| formula | space group | functional | result |
|---|---|---|---|
| LiPu₄F₁₀ | P1̄ | r2SCAN+U | average Bader charge of Li 0.94 e; average Bader charge of Pu 1.88 e; average Bader charge of F -0.85 e |
| Hf₄NiZn | P4/mcc | r²SCAN | average Bader charge of Hf 0.72 e; average Bader charge of Ni -1.62 e; average Bader charge of Zn -1.26 e |
| Mn₂RhN | R3̄m | r²SCAN | average Bader charge of Mn 1.11 e; average Bader charge of Rh -0.69 e; average Bader charge of N -1.53 e |
| Ti4Pd3Al2 | C2/m | r²SCAN | average Bader charge of Ti 1.06 e; average Bader charge of Pd -1.76 e; average Bader charge of Al 0.51 e |
| Sr₈AgZn₂ | C2/m | r²SCAN | average Bader charge of Sr 0.94 e; average Bader charge of Ag -2.55 e; average Bader charge of Zn -2.50 e |
| CaLaF₅ | C2/c | r²SCAN | average Bader charge of Ca 1.74 e; average Bader charge of La 2.35 e; average Bader charge of F -0.82 e |
| C10H16N6NiO6 | P21/c | r2SCAN+rVV10 | average Bader charge of Ni 1.27 e; average Bader charge of C 0.76 e; average Bader charge of O -0.98 e; average Bader charge of N -1.00 e; average Bader charge of H 0.18 e |
| K₂NaAlAs₂ | Ibam | r2SCAN+rVV10 | average Bader charge of K 0.75 e; average Bader charge of Na 0.79 e; average Bader charge of Al 1.94 e; average Bader charge of As -2.11 e |
| LiCrV(PO₄)₂(OH)₂ | P1 | r2SCAN+U | average Bader charge of Li 0.91 e; average Bader charge of Cr 1.98 e; average Bader charge of V 2.32 e; average Bader charge of H 0.62 e; average Bader charge of P 3.90 e; average Bader charge of O -1.42 e |
| Hf₂As₂TeS | Imm2 | r²SCAN | average Bader charge of Hf 1.82 e; average Bader charge of As -0.87 e; average Bader charge of Te -0.76 e; average Bader charge of S -1.14 e |
| BiSc2WO8 | Cmmm | r²SCAN | average Bader charge of Bi 2.29 e; average Bader charge of Sc 2.15 e; average Bader charge of W 3.15 e; average Bader charge of O -1.22 e |
| dhcp Sm | P63/mmc | r²SCAN | average Bader charge of Sm 0.00 e |
| Dy2Pd2In | P4/mbm | r²SCAN | average Bader charge of Dy 1.56 e; average Bader charge of Pd -1.32 e; average Bader charge of In -0.49 e |
| Sr₃Ca₃SnS₈ | R3̄m | r2SCAN+rVV10 | average Bader charge of Sr 1.52 e; average Bader charge of Ca 1.53 e; average Bader charge of Sn 1.69 e; average Bader charge of S -1.36 e |
| SnTaF7 | P21/m | r²SCAN | average Bader charge of Sn 1.73 e; average Bader charge of Ta 3.28 e; average Bader charge of F -0.72 e |
| Ba₂Pd₃AgSb₄ | P4̄m2 | r2SCAN+rVV10 | average Bader charge of Ba 1.29 e; average Bader charge of Pd -0.62 e; average Bader charge of Ag -0.20 e; average Bader charge of Sb -0.13 e |
| LaMgRu₂Ge₂ | P4mm | r²SCAN | average Bader charge of La 1.43 e; average Bader charge of Mg 1.48 e; average Bader charge of Ru -0.81 e; average Bader charge of Ge -0.64 e |
| SrTiOsO₆ | C2 | r²SCAN | average Bader charge of Sr 1.71 e; average Bader charge of Ti 2.31 e; average Bader charge of Os 2.57 e; average Bader charge of O -1.10 e |
| La₂Zn₂O₅ | Pnma | r²SCAN | average Bader charge of La 2.13 e; average Bader charge of Zn 1.27 e; average Bader charge of O -1.36 e |
| ErCu2Ge2 | I4/mmm | r²SCAN | average Bader charge of Er 1.64 e; average Bader charge of Cu -0.15 e; average Bader charge of Ge -0.67 e |
| Ca₅Mg₂Zn₂Ga | P4/mbm | r²SCAN | average Bader charge of Ca 1.26 e; average Bader charge of Mg -0.27 e; average Bader charge of Zn -1.81 e; average Bader charge of Ga -2.12 e |
| LaInGe2 | P4/mmm | r²SCAN | average Bader charge of La 1.35 e; average Bader charge of In 0.02 e; average Bader charge of Ge -0.68 e |
| NaLiZn₂Cl₆ | C2/c | r2SCAN+rVV10 | average Bader charge of Na 0.88 e; average Bader charge of Li 0.92 e; average Bader charge of Zn 1.19 e; average Bader charge of Cl -0.70 e |
| Ca₃Pd₃Tl₂Pb | Amm2 | r²SCAN | average Bader charge of Ca 1.39 e; average Bader charge of Pd -1.03 e; average Bader charge of Tl -0.37 e; average Bader charge of Pb -0.33 e |
| MoNi₅Pt₆ | Cmmm | r²SCAN | average Bader charge of Mo 1.24 e; average Bader charge of Ni 0.34 e; average Bader charge of Pt -0.49 e |
| C₁₆H₁₃ClO₂ | P2₁ | r2SCAN+rVV10 | average Bader charge of C 0.08 e; average Bader charge of H 0.11 e; average Bader charge of O -1.18 e; average Bader charge of Cl -0.27 e |
| CuPdBr4 | C2/m | r2SCAN+U+rVV10 | average Bader charge of Cu 0.80 e; average Bader charge of Pd 0.49 e; average Bader charge of Br -0.32 e |
| Ba₃In₈Bi₃ | Immm | r2SCAN+rVV10 | average Bader charge of Ba 1.22 e; average Bader charge of In -0.28 e; average Bader charge of Bi -0.48 e |
| BiGa2BO6 | C2/c | r²SCAN | average Bader charge of Bi 2.07 e; average Bader charge of Ga 1.96 e; average Bader charge of B 2.45 e; average Bader charge of O -1.41 e |
| LiCo₂P₃O₁₀ | P2₁/m | r2SCAN+U | average Bader charge of Li 0.92 e; average Bader charge of Co 1.51 e; average Bader charge of P 3.88 e; average Bader charge of O -1.56 e |
| EuMg2Cu9 | P63/mmc | r²SCAN | average Bader charge of Eu 1.29 e; average Bader charge of Mg 1.55 e; average Bader charge of Cu -0.49 e |
| Ba₂Pd₄In₃Bi | P4̄m2 | r²SCAN | average Bader charge of Ba 1.30 e; average Bader charge of Pd -0.82 e; average Bader charge of In 0.27 e; average Bader charge of Bi -0.09 e |